Simulation summary

CoAu2Cu (space group C2/m) / PBEsol / mean atomic volume: 14.3 Å³ per atom
BiSbTe₃ (space group #26) / PET-OMAD-S+D3(BJ) (machine-learned potential) / mean atomic volume: 30.1 Å³ per atom